According to HISS, Ag2CuAu2Ni4 (C2/m, #12) (remark: doubtful: it includes the strain energy of another functional's geometry) has a Ni4Au2Ag3–Ni4Au2Cu3 mixing energy (C2/m endmembers as reference) of 11.58 meV per atom.
At the HSE06 level, AgCu2Au2Ni4 (Cm, #8) (remark: doubtful: it includes the strain energy of another functional's geometry) shows a Ni4Au2Ag3–Ni4Au2Cu3 mixing energy (C2/m endmembers as reference) of 5.980 meV per atom.